Computed values

| Compound | Functional | Electron barrier from the lower sheet into the upper [eV] |
|---|---|---|
| 2D heterostructure W₀.₅Mo₀.₅S₂/MoTe₂ | r2SCAN+rVV10 with HSE06 band edges | -0.240 |